First-principles data

- rhombohedral bismuth ferrite, -2% biaxial strain parallel to (10-10): MS-B86bl magnetic moment per atom 0.00 Bohr magnetons per atom; vs expt.: BiFeO3 (perovskite): saturation moment per atom = 0.01 μB (in a saturating field, 5 K, weak ferromagnetism of canted antiferromagnet, epitaxial film, SQUID magnetometry)
- orthorhombic Ni2SrSi2N (Fmmm): HSE06 mean density of states in a window of roughly ±0.4 eV centred on EF 0.258 states/eV per atom